Simulation summary

We ran r2SCAN+rVV10 on MgSn2Ge3O6 (space group Pmm2) and found that its reciprocal of the direction-averaged inverse hole effective mass is 0.769 m₀.
We ran PBEsol on ordered Cd0.25Hg0.25Zn0.5Se0.25S0.75 (space group Pm) and found that its reciprocal of the direction-averaged inverse hole effective mass is 0.184 m₀, its VRH shear modulus G is 22.03 GPa, its Young's modulus E in the Hill approximation is 59.23 GPa, its maximum zone-centre phonon frequency ω_max of the modelled cell is 311.1 cm^-1 and its ΔH_mix relative to CdHgZn2S4 (Pm) and CdHgZn2Se4 (Pm) is 17.85 meV atom⁻¹.
When LiZnPTeSe3 (space group P1) is calculated with r2SCAN, the reciprocal of the direction-averaged inverse hole effective mass is 0.674 m₀.
When InGa2Al2As4P (space group Cm) is calculated with WC, the reciprocal of the direction-averaged inverse hole effective mass is 0.130 m₀.
We ran PBE on ordered Ba0.25Ca0.75TiO3 (space group Im-3m) (remark: doubtful) and found that its reciprocal of the direction-averaged inverse hole effective mass is 1.155 m₀.
When Mg2Ag4SiGeTe8 (space group C2) is calculated with PBE, the reciprocal of the direction-averaged inverse hole effective mass is 0.178 m₀.
We ran PBE on Y2ScAlO6 (yttrium scandium aluminum oxide) (space group R-3) and found that its reciprocal of the direction-averaged inverse hole effective mass is 0.993 m₀, its VRH shear modulus G is 77.22 GPa, its Young's modulus E in the Hill approximation is 196.2 GPa, its c11 is 315.5 GPa, its c12 is 126.7 GPa and its c13 is 51.78 GPa.
When a nanosheet of aluminium chloride (space group C2/m) (3 layers) is calculated with r2SCAN+D4, the reciprocal of the direction-averaged inverse hole effective mass is 1.829 m₀.